Calculated properties

DFT-r2SCAN predicts that Rh4Ga3Si in R3 has an incompressibility of 193 GPa. DFT-r2SCAN predicts that GdY$_2$Ni$_9$ in R$\bar{3}$m, no. 166 has an incompressibility of 144 GPa.